Within DFT-HSE06, AuCu2GaS4 in Ama2 is found to have a density of states within about 0.4 eV of the Fermi level of 0.431 states/eV per atom.
Within AM05, Ti2FeAuCo2Al2 in P-4m2 (+1.5% biaxial strain in the (001) plane) is found to have a density of states within about 0.4 eV of the Fermi level of 0.679 states/eV per atom and a largest spin moment on one atom of 0.947 μB.
Within DFT (LDA), orthorhombic cadmium germanium phosphide in #38 is found to have a density of states within about 0.4 eV of the Fermi level of 0.258 states/eV per atom.
rhombohedral Mn$_{6}$Zn$_{7}$ in #166 was studied in DFT (LDA) (remark: not the ground state), where its density of states within about 0.4 eV of the Fermi level equals 0.976 states/eV per atom, its spin polarisation near the Fermi level equals -39.41 % and its largest spin moment on one atom equals 3.249 μB.
Within DFT (LDA), trigonal TaWCo$_{4}$ in #164 is found to have a density of states within about 0.4 eV of the Fermi level of 1.476 states/eV per atom.
ZrCo2Si2 in I4/mmm was studied in PBEsol+SOC, where its density of states within about 0.4 eV of the Fermi level equals 0.576 states/eV per atom.
trigonal Hf$_{2}$Zr$_{2}$C$_{2}$SeS in #156 (P3m1 order with 5% unlike pairs) was studied in rSCAN, where its density of states within about 0.4 eV of the Fermi level equals 0.207 states/eV per atom.
Within DFT (LDA), tetragonal Fe$_{4}$PdPtB$_{4}$ in #83 (no spin) is found to have a density of states within about 0.4 eV of the Fermi level of 1.161 states/eV per atom.
Within r2SCAN+rVV10, monoclinic NbSTe in #8 (at 6 GPa) (remark: doubtful: the average over energy may be far from the value at the Fermi level itself, and can even change the other way) is found to have a density of states within about 0.4 eV of the Fermi level of 0.611 states/eV per atom.
Within DFT (LDA), trigonal Sn$_{3}$S$_{2}$Se$_{2}$Te$_{2}$ in #164 (P3m1 order with 17% unlike pairs) is found to have a density of states within about 0.4 eV of the Fermi level of 0.277 states/eV per atom.
CaCr2O5 in P21/m was studied in DFT-r2SCAN (remark: not the ground state), where its density of states within about 0.4 eV of the Fermi level equals 0.258 states/eV per atom and its spin polarisation near the Fermi level equals 43.22 %.
Within HSE12, orthorhombic FeNi$_{7}$B$_{4}$ in #35 (+3% shear strain between [001] and [010]) is found to have a density of states within about 0.4 eV of the Fermi level of 0.202 states/eV per atom, a spin polarisation near the Fermi level of -12.14 % and a largest spin moment on one atom of 3.135 μB.
Within DFT-r2SCAN, monoclinic InB$_{5}$P$_{3}$As$_{3}$ in #8 is found to have a density of states within about 0.4 eV of the Fermi level of 0.110 states/eV per atom.
monoclinic Cu$_{2}$HgO$_{3}$ in #12 was studied in optB88-vdW, where its density of states within about 0.4 eV of the Fermi level equals 0.524 states/eV per atom.
Within DFT-PBEsol, tetragonal MnPtNi$_{2}$N in #123 (spins parallel) is found to have a density of states within about 0.4 eV of the Fermi level of 0.991 states/eV per atom, a spin polarisation near the Fermi level of 1.16 % and a largest spin moment on one atom of 2.960 μB.
triclinic Ti$_{2}$TaMoC$_{3}$ in #2 (+0.5% biaxial strain in the (010) plane) was studied in DFT-HSE06, where its density of states within about 0.4 eV of the Fermi level equals 0.326 states/eV per atom, its energy relative to the unstrained cell equals 0.800 meV/atom and its mean in-plane stress, positive in tension equals 2.285 GPa.